## SiO2(101) (α-cristobalite, single SiOH: 4.9 nm⁻²), Cl atom (in ClCrO2; bonded to Cr) of the adsorbed product of the step O-H* + CrO2Cl2 → O-CrO2Cl* + HCl, at a coverage of 0.61/nm²
HSE06 ΔSCF on r²SCAN+rVV10 geometries results
remark: not checked against measurements; the product may have lower forms; less sure, as electrons probably drifted into a level that the hole pulls down
Cl 2p3/2 binding energy shift relative to Cl bonded to Cr in gas-phase CrO2Cl2: -0.56 eV

## Ni(111) (clean surface), Cl atom (in Cl4Mo; bonded to Mo, and to 2 Ni of the surface; one of 2 alike) of the adsorbed product of the step MoCl5 → MoCl4* + Cl*, at a coverage of 1.20/nm²
r²SCAN ΔSCF on r²SCAN+rVV10 geometries results
remark: not checked against measurements; the product may have lower forms
BE(Cl 2p3/2) + Φ(adsorbate-free surface) − BE(Cl 2p3/2, Cl bonded to H in HCl gas): -3.88 eV
Cl 2p3/2 BE shift, initial-state part (adsorbate-free surface WF added, reference: Cl bonded to H in gas-phase HCl): 0.40 eV
electronic relaxation part of the work-function-corrected chlorine 2p3/2 XPS shift vs. Cl attached to H in HCl vapour (Φ of the adsorbate-free surface added): -4.28 eV